1. 3C-SiC (F-43m), calcium replacing silicon (CaSi), charge +1, 3 unpaired electrons: GGA-PBEsol (remark: from a small supercell, whose images affect the defect strongly) Ca–C distance to the 4 nearest C neighbors 2.25 Å, radial force constant kr between Ca and each of its 4 nearest C neighbours 7.1 eV/Å²